DFT results

r2SCAN with half a core hole run on In-Ga-Zn oxide (amorphous, 1:3:2 metal atomic ratio), O atom (neighbours Ga at 1.86 Å (which has 4 O), Ga at 2.04 Å (5 O), Zn at 2.14 Å (5 O), In at 2.41 Å (6 O); 2.33 Å from the defect) at an O vacancy (charge +2; the missing O was bonded to 2 Ga and 1 Zn; nearest metals Ga at 2.0 Å, Zn at 2.2 Å, Ga at 2.2 Å, Ga at 2.9 Å and Ga at 2.9 Å) (remark: such values missed their lab check; a learned potential made the glass) finished: ΔE_onset (O K-edge XAS, relative to the same atom without the defect) = 0.03 eV, shift of the intensity-weighted mean energy of the O K-edge absorption vs. the same atom with the defect absent = -0.09 eV
r2SCAN with a full core hole run on gallium zinc oxide (amorphous, 5 Ga per 1 Zn), O atom (of a hydroxyl; neighbours Ga at 1.83 Å (which has 4 O), Ga at 2.06 Å (5 O); H at 0.973 Å; 0.97 Å from the defect) at interstitial H (charge +1; as a hydroxyl; nearest metals Ga at 2.4 Å, Zn at 2.6 Å, Ga at 2.6 Å, Zn at 3.1 Å and Ga at 3.1 Å) (remark: such values missed their lab check; a learned potential made the glass; includes a lasting rearrangement of the glass) finished: ΔE_onset (O K-edge XAS, relative to the same atom without the defect) = 1.44 eV, shift of the intensity-weighted mean energy of the O K-edge absorption vs. the same atom with the defect absent = 1.05 eV
LAK with a full core hole on r2SCAN geometries run on In-Ga-Zn oxide (amorphous, 1:4:1 metal atomic ratio), O atom (neighbours Ga at 1.92 Å (which has 4 O), Zn at 1.95 Å (4 O), Ga at 2.00 Å (5 O), Ga at 2.01 Å (4 O); 2.87 Å from the defect) at an O vacancy (charge 0; the missing O was bonded to 2 Ga; nearest metals Ga at 1.7 Å, Ga at 1.7 Å, Zn at 2.7 Å, Ga at 2.9 Å and Zn at 3.1 Å) (remark: such values missed their lab check; a learned potential made the glass) finished: ΔE_onset (O K-edge XAS, relative to the same atom without the defect) = -0.16 eV, shift of the intensity-weighted mean energy of the O K-edge absorption vs. the same atom with the defect absent = 0.09 eV
r2SCAN with a full core hole run on amorphous InGaZnO4 (cooled at 270 K/ps), O atom (of a hydroxyl; neighbours Zn at 2.09 Å (which has 4 O), In at 2.28 Å (6 O), In at 2.52 Å (6 O); H at 0.977 Å; 0.98 Å from the defect) at interstitial H (charge +1; as a hydroxyl; nearest metals Zn at 2.4 Å, Zn at 2.6 Å, In at 2.7 Å, Ga at 3.0 Å and In at 3.0 Å) (remark: such values missed their lab check; a learned potential made the glass; includes a lasting rearrangement of the glass) finished: ΔE_onset (O K-edge XAS, relative to the same atom without the defect) = 1.25 eV, shift of the intensity-weighted mean energy of the O K-edge absorption vs. the same atom with the defect absent = 0.58 eV
r2SCAN with half a core hole run on indium gallium oxide (amorphous, 1 In per 5 Ga), O atom (of a hydroxyl; neighbours Ga at 1.96 Å (which has 5 O), In at 2.15 Å (6 O); H at 0.995 Å; 1.0 Å from the defect) at interstitial H (charge +1; as a hydroxyl; nearest metals Ga at 2.4 Å, Ga at 2.5 Å, In at 2.5 Å, Ga at 2.8 Å and Ga at 2.9 Å) (remark: such values missed their lab check; a learned potential made the glass) finished: ΔE_onset (O K-edge XAS, relative to the same atom without the defect) = 1.77 eV, shift of the intensity-weighted mean energy of the O K-edge absorption vs. the same atom with the defect absent = 1.22 eV
r2SCAN with a full core hole run on indium gallium oxide (amorphous, 2 In per 1 Ga), O atom (neighbours Ga at 1.84 Å (which has 4 O), Ga at 2.05 Å (5 O), In at 2.21 Å (6 O), In at 2.43 Å (6 O); 2.68 Å from the defect) at an O vacancy (charge 0; the missing O was bonded to 1 In and 2 Ga; nearest metals Ga at 1.5 Å, In at 2.1 Å, Ga at 2.1 Å, In at 3.0 Å and In at 3.5 Å) (remark: such values missed their lab check; a learned potential made the glass) finished: ΔE_onset (O K-edge XAS, relative to the same atom without the defect) = -0.16 eV, shift of the intensity-weighted mean energy of the O K-edge absorption vs. the same atom with the defect absent = 0.02 eV
LAK with a full core hole on r2SCAN geometries run on indium gallium oxide (amorphous, 1 In per 2 Ga), O atom (neighbours Ga at 1.87 Å (which has 4 O), In at 2.11 Å (5 O), In at 2.19 Å (6 O); 2.53 Å from the defect) at an O vacancy (charge +2; the missing O was bonded to 3 Ga; nearest metals Ga at 1.9 Å, Ga at 2.2 Å, Ga at 2.6 Å, In at 2.8 Å and Ga at 3.1 Å) (remark: such values missed their lab check; a learned potential made the glass; includes a lasting rearrangement of the glass) finished: ΔE_onset (O K-edge XAS, relative to the same atom without the defect) = -0.03 eV, shift of the intensity-weighted mean energy of the O K-edge absorption vs. the same atom with the defect absent = -0.32 eV
r2SCAN with half a core hole run on indium zinc oxide (amorphous, 1 In per 5 Zn), O atom (neighbours Zn at 1.97 Å (which has 4 O), Zn at 1.98 Å (4 O), Zn at 1.99 Å (4 O), In at 2.10 Å (5 O); 3.58 Å from the defect) at an O vacancy (charge +2; the missing O was bonded to 1 In and 2 Zn; nearest metals In at 2.1 Å, Zn at 2.3 Å, Zn at 2.4 Å, Zn at 3.1 Å and Zn at 3.1 Å) (remark: such values missed their lab check; a learned potential made the glass) finished: ΔE_onset (O K-edge XAS, relative to the same atom without the defect) = -0.20 eV, shift of the intensity-weighted mean energy of the O K-edge absorption vs. the same atom with the defect absent = 0.01 eV
r2SCAN with a full core hole run on In-Ga-Zn oxide (amorphous, 3:1:2 metal atomic ratio), O atom (of a hydroxyl; neighbours Zn at 2.01 Å (which has 4 O), Ga at 2.04 Å (5 O), Zn at 2.23 Å (5 O); H at 0.987 Å; 0.99 Å from the defect) at interstitial H (charge +1; as a hydroxyl; nearest metals In at 2.5 Å, Zn at 2.5 Å, Zn at 2.5 Å, Ga at 2.7 Å and Ga at 3.0 Å) (remark: such values missed their lab check; a learned potential made the glass) finished: ΔE_onset (O K-edge XAS, relative to the same atom without the defect) = 1.61 eV, shift of the intensity-weighted mean energy of the O K-edge absorption vs. the same atom with the defect absent = 0.86 eV
LAK with a full core hole on r2SCAN geometries run on gallium zinc oxide (amorphous, 1 Ga per 1 Zn), O atom (neighbours Ga at 1.91 Å (which has 4 O), Zn at 1.92 Å (4 O), Zn at 1.98 Å (4 O), Zn at 2.17 Å (4 O); 3.84 Å from the defect) at an O vacancy (charge 0; the missing O was bonded to 2 Ga and 1 Zn; nearest metals Ga at 1.5 Å, Ga at 1.7 Å, Ga at 3.5 Å, Ga at 3.6 Å and Zn at 3.6 Å) (remark: such values missed their lab check; a learned potential made the glass; includes a lasting rearrangement of the glass) finished: ΔE_onset (O K-edge XAS, relative to the same atom without the defect) = 0.55 eV, shift of the intensity-weighted mean energy of the O K-edge absorption vs. the same atom with the defect absent = -0.01 eV
r2SCAN with half a core hole run on In-Ga-Zn oxide (amorphous, 4:1:1 metal atomic ratio), O atom (of a hydroxyl; neighbours Ga at 2.05 Å (which has 6 O), In at 2.26 Å (5 O), In at 2.34 Å (6 O); H at 0.991 Å; 0.99 Å from the defect) at interstitial H (charge +1; as a hydroxyl; nearest metals Ga at 2.7 Å, In at 2.7 Å, In at 2.8 Å, In at 2.9 Å and In at 3.0 Å) (remark: such values missed their lab check; a learned potential made the glass; includes a lasting rearrangement of the glass) finished: ΔE_onset (O K-edge XAS, relative to the same atom without the defect) = 1.87 eV, shift of the intensity-weighted mean energy of the O K-edge absorption vs. the same atom with the defect absent = 1.43 eV
r2SCAN with a full core hole run on In-Ga-Zn oxide (amorphous, 3:2:1 metal atomic ratio), O atom (neighbours Ga at 1.90 Å (which has 4 O), In at 2.28 Å (5 O), In at 2.34 Å (6 O), In at 2.35 Å (5 O); 2.48 Å from the defect) at an O vacancy (charge 0; the missing O was bonded to 4 In; nearest metals In at 1.7 Å, In at 2.1 Å, In at 2.1 Å, In at 2.3 Å and Ga at 3.3 Å) (remark: such values missed their lab check; a learned potential made the glass) finished: ΔE_onset (O K-edge XAS, relative to the same atom without the defect) = -0.41 eV, shift of the intensity-weighted mean energy of the O K-edge absorption vs. the same atom with the defect absent = -0.13 eV
LAK with a full core hole on r2SCAN geometries run on indium gallium oxide (amorphous, 1 In per 1 Ga), O atom (of a hydroxyl; neighbours Ga at 2.03 Å (which has 5 O), Ga at 2.10 Å (5 O), In at 2.31 Å (6 O); H at 0.971 Å; 0.97 Å from the defect) at interstitial H (charge +1; as a hydroxyl; nearest metals Ga at 2.5 Å, In at 2.6 Å, Ga at 2.6 Å, Ga at 2.7 Å and In at 2.8 Å) (remark: such values missed their lab check; a learned potential made the glass; includes a lasting rearrangement of the glass) finished: ΔE_onset (O K-edge XAS, relative to the same atom without the defect) = 1.22 eV, shift of the intensity-weighted mean energy of the O K-edge absorption vs. the same atom with the defect absent = 0.94 eV
r2SCAN with half a core hole run on amorphous Ga2O3, O atom (neighbours Ga at 1.91 Å (which has 5 O), Ga at 1.92 Å (4 O), Ga at 1.96 Å (4 O); 2.16 Å from the defect) at an O vacancy (charge +2; the missing O was bonded to 3 Ga; nearest metals Ga at 1.9 Å, Ga at 2.4 Å, Ga at 2.7 Å, Ga at 3.0 Å and Ga at 3.2 Å) (remark: such values missed their lab check; a learned potential made the glass) finished: ΔE_onset (O K-edge XAS, relative to the same atom without the defect) = 0.34 eV, shift of the intensity-weighted mean energy of the O K-edge absorption vs. the same atom with the defect absent = 0.04 eV
r2SCAN with half a core hole run on indium zinc oxide (amorphous, 2 In per 1 Zn), O atom (neighbours Zn at 1.97 Å (which has 4 O), In at 2.02 Å (5 O), Zn at 2.04 Å (5 O); 3.74 Å from the defect) at an O vacancy (charge 0; the missing O was bonded to 1 In and 3 Zn; nearest metals Zn at 1.9 Å, In at 2.2 Å, Zn at 2.3 Å, Zn at 2.3 Å and In at 3.3 Å) (remark: such values missed their lab check; a learned potential made the glass; includes a lasting rearrangement of the glass) finished: ΔE_onset (O K-edge XAS, relative to the same atom without the defect) = -0.41 eV, shift of the intensity-weighted mean energy of the O K-edge absorption vs. the same atom with the defect absent = -0.30 eV
r2SCAN with a full core hole run on gallium zinc oxide (amorphous, 1 Ga per 5 Zn), O atom (of a hydroxyl; neighbours Zn at 2.01 Å (which has 4 O), Zn at 2.09 Å (4 O), Zn at 2.18 Å (4 O); H at 0.969 Å; 0.97 Å from the defect) at interstitial H (charge +1; as a hydroxyl; nearest metals Zn at 2.6 Å, Zn at 2.7 Å, Zn at 2.8 Å, Zn at 3.0 Å and Zn at 3.0 Å) (remark: such values missed their lab check; a learned potential made the glass; includes a lasting rearrangement of the glass) finished: ΔE_onset (O K-edge XAS, relative to the same atom without the defect) = 1.89 eV, shift of the intensity-weighted mean energy of the O K-edge absorption vs. the same atom with the defect absent = 0.73 eV